Calculated properties

barium hafnium oxide Ba3HfO5 (I4/mcm) by r²SCAN => calculated smallest direct gap 3.275 eV
SnMgO2 (P4mm) by HSE06@PBE => calculated smallest direct gap 2.915 eV